[PBEsol+U] Cd2Mn3O8 (space group P63mc): largest on-site spin moment = 3.175 μ_B
[PBE] trigonal MnFeTe2 (space group P-3m1, trigonal): largest on-site spin moment = 3.647 μ_B
[PBE] β-Bi2Ti4O11, Sn at the Bi position (Sn_Bi), 1 out of 4 (remark: doubtful): largest on-site spin moment = 0.114 μ_B
[LDA] NdLaBr4 (space group C2/m), sheet, 1 layer: largest on-site spin moment = 3.637 μ_B
[PBE] rhombohedral MnNi2TiO6 (space group R3, rhombohedral): largest on-site spin moment = 2.365 μ_B
[PBE] trigonal MnAs2O6 (space group P-31m, trigonal): largest on-site spin moment = 4.238 μ_B
[PBE] wurtzite AlN, neutral vacancy on the Al sublattice (V_Al), 36-atom simulation cell, -1.5% equibiaxial strain parallel to (0001): largest on-site spin moment = 0.419 μ_B
[PBEsol] monoclinic ordered Zr0.5Ti0.5O2 (space group P2/c, monoclinic), vanadium at the Zr position, 1 out of 6 (remark: doubtful): largest on-site spin moment = 0.649 μ_B
[PBEsol] vacancy-ordered double perovskite Cs2SnCl6 (space group Fm-3m), neutral Cl vacancy, 36-atom cell: largest on-site spin moment = 0.288 μ_B
[PBE] rhombohedral CsBe2BO3F2 (space group R32, rhombohedral), Ge at the B position (Ge_B), 1 out of 4 (remark: doubtful): largest on-site spin moment = 0.099 μ_B
[HSE06] CrNb3S6 (space group P6322): largest on-site spin moment = 2.770 μ_B
[LDA] cubic NiO (space group Fm-3m, cubic) (remark: not the ground state; doubtful): largest on-site spin moment = 0.001 μ_B [experiment: ordered moment = 1.8 μB (for Ni, neutron diffraction)]
[HSE06] Ba2SbVO6 (space group P4/mmm): largest on-site spin moment = 1.377 μ_B
[r2SCAN+rVV10] rhombohedral CrCl3 (space group R-3, rhombohedral), free-standing 2D crystal, 2-layer slab: largest on-site spin moment = 2.701 μ_B
[PBEsol] orthorhombic MgFeF4(1 0 0) (space group Cmmm, orthorhombic), film thickness 6.7 Å: largest on-site spin moment = 3.316 μ_B
[PBE] rhombohedral LaBiFe2O6 (space group R3, rhombohedral): largest on-site spin moment = 3.696 μ_B